Simulation summary

Compound  Case  Theory  Remark  avg. bond length (stretching bonds) [Å]
(101)-oriented alpha-cristobalite SiO2 with 4.9 Q3 Si-OH surface sites per nm²  band of the symmetric In-C stretch of CH3 bonded to In (one mode per cell) at the reacting site after the step Hf-O-H* + InMe3 → Hf-O-InMe2* + CH4 (earlier: HfCl4 binds at O-H and loses Cl as HCl, then H2O replaces the grafted group's Cl with OH, releasing HCl (three times)), cell area 1.6 nm²  rev-vdW-DF2  the product may have lower forms  2.151